First-principles data

crystal, symmetry, functional, remark, highest Γ-point phonon frequency [cm-1]
cubic GaNiRhMn, F-43m, MACE-MPA-0 (machine-learned potential), without LO-TO splitting, 205
tetragonal Al5PSb4, I-4, PBEsol, without LO-TO splitting, 391
orthorhombic ZnHgSeTe, Pmn21, PBEsol, without LO-TO splitting, 204
tetragonal ZnCo2V2, P4/mbm, MACE-MPA-0 (machine-learned potential), without LO-TO splitting, 266